Calculated properties

BaAl2O4 (space group Ama2, no. 40), (001) in-plane biaxial strain of -1%
functional: HSE06+BSE
n(589 nm) with excitonic effects: 1.795
observed: unstrained BaAl2O4 (P63): refractive index = 1.683 (at 589 nm)

MgInAlSe4 (space group I-4)
functional: HSE06+BSE
n(589 nm) with excitonic effects: 2.721

C (space group Fd-3m), +1.5% shear strain between [110] and [001]
functional: HSE06+BSE
n(589 nm) with excitonic effects: 2.520
observed: unstrained C (diamond, Fd-3m): refractive index = 2.42 (visible light)

rock-salt MgSe
functional: G0W0+BSE
n(589 nm) with excitonic effects: 2.761
observed: refractive index = 2.44 (rock salt, at 589 nm)

HfSnO4 (space group P21/m)
functional: HSE06+BSE
n(589 nm) with excitonic effects: 2.220

AlBN2 (space group R3m, no. 160), under an applied pressure of 3 GPa
functional: HSE06+BSE
n(589 nm) with excitonic effects: 2.230

GaAl3N4 (space group P-43m, no. 215), (001) in-plane biaxial strain of +0.75%
functional: G0W0+BSE
n(589 nm) with excitonic effects: 2.250

Ba2AsTaO6 (space group Fm-3m)
functional: HSE06+BSE
n(589 nm) with excitonic effects: 2.595

BeGaAlSe4 (space group I-4, no. 82), (001) in-plane biaxial strain of -0.8%
functional: HSE06+BSE
n(589 nm) with excitonic effects: 2.804

YAgS2 (space group P2/m, no. 10)
functional: HSE06+BSE
n(589 nm) with excitonic effects: 2.819

MgGeN2 (space group R-3m, no. 166), (10-10) in-plane biaxial strain of -1.5%
functional: HSE06+BSE
n(589 nm) with excitonic effects: 2.484

CuI (space group P-3m1)
functional: HSE06+BSE
n(589 nm) with excitonic effects: 2.492
observed: CuI (marshite, F-43m): refractive index = 2.346 (at 589 nm, natural crystal)

Mg4ZnO5 (space group I4/mmm, no. 139), (001) in-plane biaxial strain of +2.4%
functional: HSE06+BSE
n(589 nm) with excitonic effects: 1.911

SnO2 (space group Fddd)
functional: HSE06+BSE
n(589 nm) with excitonic effects: 2.016
observed: SnO2 (P42/mnm): refractive index = 2 (at 589 nm)

Mg3ZnO4 (space group Pm-3m)
functional: G0W0+BSE
n(589 nm) with excitonic effects: 1.815

CuPN2 (space group I-42d)
functional: HSE06+BSE
n(589 nm) with excitonic effects: 2.441